Simulation summary

With HSE06 hybrid DFT, we obtain for a neutral Cu-on-Ni antisite in HfNiCuIn (P-3m1) (32-atom cell) a near-Fermi-level density of states (DOS, window half-width ≈ 0.4 eV) of 0.382 states/eV per atom. Calculations on HfSTe (P3m1, #156) with optB86b-vdW yield a near-Fermi-level density of states (DOS, window half-width ≈ 0.4 eV) of 0.246 states/eV per atom. Calculations on ScFe₅Ga₇ (Cm, #8) with DFT (PBEsol) yield a near-Fermi-level density of states (DOS, window half-width ≈ 0.4 eV) of 0.634 states/eV per atom, a spin polarisation in the vicinity of the Fermi level of -18.89 % and a max. atomic spin moment ms of 2.169 μB. With TM, we obtain for V₆MoAl (Amm2, #38) a near-Fermi-level density of states (DOS, window half-width ≈ 0.4 eV) of 1.123 states/eV per atom. With DFT-LDA, we obtain for Pb substituting for Bi in rhombohedral Bi (R-3m) (1 in 32) (remark: doubtful) a near-Fermi-level density of states (DOS, window half-width ≈ 0.4 eV) of 0.294 states/eV per atom. Calculations on MnPt₂Ni₅ (Pmmm, #47) with DFT (PBEsol) yield a near-Fermi-level density of states (DOS, window half-width ≈ 0.4 eV) of 1.439 states/eV per atom, a spin polarisation in the vicinity of the Fermi level of -18.47 % and a max. atomic spin moment ms of 3.183 μB. With DFT (PBEsol), we obtain for a neutral Rh vacancy (V_{Rh}) (7-fold site) in Sr₃Rh₇Cu₂ (C2/m, #12) (36-atom cell) a near-Fermi-level density of states (DOS, window half-width ≈ 0.4 eV) of 1.086 states/eV per atom. Calculations on Hf-site Ti (Ti_{Hf}) in MgHf₂Ga₉ (P4/mmm, #123) (1 in 8) with DFT (PBEsol) yield a near-Fermi-level density of states (DOS, window half-width ≈ 0.4 eV) of 0.397 states/eV per atom. Calculations on Nb-site W (W_{Nb}) in rocksalt niobium carbide (1 in 16) with HSE06 hybrid DFT yield a near-Fermi-level density of states (DOS, window half-width ≈ 0.4 eV) of 0.287 states/eV per atom. Calculations on Mn₄NiPd₅Cu₂ (I4/mmm, #139) with N12 yield a near-Fermi-level density of states (DOS, window half-width ≈ 0.4 eV) of 0.482 states/eV per atom, a spin polarisation in the vicinity of the Fermi level of -29.31 % and a max. atomic spin moment ms of 3.725 μB. Calculations on ScPt5Si (P4/mmm) with r2SCAN meta-GGA yield a near-Fermi-level density of states (DOS, window half-width ≈ 0.4 eV) of 0.323 states/eV per atom. Calculations on a neutral Ir vacancy (V_{Ir}) in IrRhNiAl₃ (P3m1, #156) (36-atom cell) with r2SCAN meta-GGA yield a near-Fermi-level density of states (DOS, window half-width ≈ 0.4 eV) of 0.429 states/eV per atom. With DFT (PBEsol), we obtain for a neutral Pt-on-Pd antisite (Pt_{Pd}) (site 2 of 7) in PtPd₁₄Bi (Amm2, #38) (32-atom cell) a near-Fermi-level density of states (DOS, window half-width ≈ 0.4 eV) of 1.488 states/eV per atom. With MGGAC, we obtain for B substituting for C in CaC6 (P63/mmc) (8.33% B) a near-Fermi-level density of states (DOS, window half-width ≈ 0.4 eV) of 0.192 states/eV per atom. Calculations on Ir-site Sn (Sn_{Ir}) in IrAl₃ (P6₃/mmc, #194) (5.56% Sn) with DFT (PBEsol) yield a near-Fermi-level density of states (DOS, window half-width ≈ 0.4 eV) of 0.248 states/eV per atom. With DFT (PBEsol), we obtain for Ca₂Au₃InGa₄ (P4̄m2, #115) a near-Fermi-level density of states (DOS, window half-width ≈ 0.4 eV) of 0.395 states/eV per atom.